DFT results

AlMnF5 in Immm by HSE06 → magnetic moment per atom 0.71 Bohr magnetons per atom
Fe6SnGe in P4/mmm by MACE-MPA-0 (machine-learned potential) → wavenumber of the lowest-lying optical phonon at the Brillouin zone centre (negative if imaginary) 110.5 cm-1
Al5Rh3 in Cmm2, on the lattice of Ag3Al5 by LDA → theoretical energy band gap 0.00 eV
Sn3VO8 in Immm by r2SCAN → Γ-point frequency of the computational cell's topmost phonon branch 785.6 cm-1, maximum spin magnetic moment on a single atom 0.895 μ_B
Ti2PtPd in P4/mmm by MACE-MPA-0 (machine-learned potential) → volume 15.6 Å3/atom
Cs4AgI3 in Cmmm, at 2 GPa by HSE06 → theoretical lowest direct bandgap 2.713 eV
Zr2Zn2AlIn3 in Fmmm by PBEsol → volume 18.8 Å3/atom
Li2KPS4 in I-42m by DD-RSH-CAM → theoretical energy band gap 4.63 eV
hexagonal WSi2 in P6222, +1.6% uniaxial strain along [11-20] by r2SCAN → wavenumber of the lowest-lying optical phonon at the Brillouin zone centre (negative if imaginary) 156.6 cm-1
Ti2ZrTaN4 in Pmm2 by PBEsol (remark: without LO-TO splitting) → highest optical phonon frequency at Γ 694 cm-1
CaCu2SiS4 in I-42m, -0.8% uniaxial strain along [100] by RS-DDH → theoretical lowest direct bandgap 3.366 eV
BiHgKF6 in P-6 by PBEsol → bulk modulus B_0 73 GPa
Mn2HgCd3Te6 in P3m1, on the lattice of Cd3HgZn2Te6 by CAM-B3LYP → maximum spin magnetic moment on a single atom 4.643 μ_B
HgLiN in R3m, on the lattice of LiCdN by PBEsol → D(E) averaged from about 0.2 eV below to about 0.2 eV above E_F 0.206 states/eV per atom
hexagonal tungsten monocarbide, +3% biaxial strain in the (11-20) plane by r2SCAN (remark: without LO-TO splitting) → highest optical phonon frequency at Γ 585 cm-1
NaK2As in F-43m by PET-OMat-S (machine-learned potential) → ΔH_f -0.31 eV per atom